With B2GP-PLYP-D3(BJ)//ωB97X-D3(BJ), we obtain for the gas-phase dissociative electron attachment e⁻ + InMe(NHMe) → In(NHMe)⁻ + CH3 (remark: not checked against measurements) a thermochemical threshold energy at 0 K of 0.67 eV.

With PBEsol, we obtain for polar orthorhombic ZrO2 with Si substituting for 6.25% of the cations ((111) film at 0% biaxial strain, one quasi-random Zr30Si2O64 cell, uniform polarization reversal with oxygen crossing the cation planes, through Pbcm) (remark: the same calculation in r2SCAN+rVV10 missed its lab check; real films switch at far lower fields) an intrinsic coercive field from the path's steepest slope (forward) of 17.1 MV/cm and an intrinsic coercive field from the path's steepest slope (backward) of 19.3 MV/cm.

Calculations on the isolated neutral Mg–Zr diatomic system (lowest electronic state found, relative to the separate atoms) with scalar-relativistic Hartree-Fock (remark: not checked against measurements) yield an interaction energy (0.2 Å apart) of 9062.7 eV, an interaction energy (0.25 Å apart) of 5620.5 eV, an interaction energy (0.3 Å apart) of 3661.8 eV, an interaction energy (0.35 Å apart) of 2507.9 eV, an interaction energy (0.4 Å apart) of 1796.4 eV and an interaction energy (0.45 Å apart) of 1329.6 eV.

Calculations on the aqueous-phase reaction between NH2OH and Ti(OH)3(NHTi(OH)3) producing Ti(OH)3(ONH2) and Ti(OH)3(NH2) (undissociated molecules at 1 mol/L in pure water, no explicit solvent) with LC-ωPBE-D3(BJ)/SMD//B3LYP-D4 (remark: checked against only a few measurements) yield a Gibbs energy of reaction at 25 °C of -102.0 kJ/mol.

With LC-ωPBE-D3(BJ)/SMD//B3LYP-D4, we obtain for the cleavage by aqueous H3PO4 of the Zr–N bond in a Zr(OH)3-NHZr(OH)3 cluster modeling the oxidized surface of zirconium nitride (3 further explicit waters, etchant at 1 mol/L, a path on which the metal first binds the new group) (remark: this method missed its lab check; rough, as its top isn't a saddle; the metal has fewer neighbors than in many solids, so may react far more easily than its film; the metal may hold too few waters; ωB97M-V's barriers on metals are below measured ones; forms with a further bridge, which can be much lower, were left out) a Gibbs energy barrier at 25 °C (largest rise from the reactants or any minimum reached first) of 64.4 kJ/mol and a log10 of the Eyring rate per bond in s⁻¹ (25 °C, 1 mol/L of etchant) of 1.5.

Calculations on an interstitial Na atom in alpha-quartz SiO2 (P3221, No. 154) (in the growth that favours it most, with chemical potentials relative to the elements of -0.95 eV for Na) with r²SCAN with HSE06 band edges + a polaron self-interaction correction (remark: a lower state may be missing; not checked against measurements) yield a formation energy with Fermi level at valence band top (charge 0) of 2.50 eV.

With HSE06 on r²SCAN geometries, we obtain for the Si primary knock-on atom (PKA) in cubic Si (Fd-3m, No. 227) (bonded to 4 Si, 144-atom cell at 0 K, kicked along [-1 -0.52 -0.09], 43° from pointing at a bonded neighbour, on a line that passes 1.2 Å from the Si atom 3.7 Å ahead, one trajectory after a recoil of 35.7 eV) (remark: not checked against measurements) a potential energy over the perfect crystal's (at the trajectory's highest frame) of 26.33 eV.

With a collision-limit estimate on ωB97M(2)//PBE0-D3(BJ), we obtain for the gas-phase reaction AlCl3(NH3) → AlCl3 + NH3 (remark: not checked against measurements) a log10 of an upper bound on the high-pressure rate constant in s⁻¹ (200 °C) of 0.1, a log10 of an upper bound on the high-pressure rate constant in s⁻¹ (300 °C) of 3.1 and a log10 of an upper bound on the high-pressure rate constant in s⁻¹ (400 °C) of 5.2.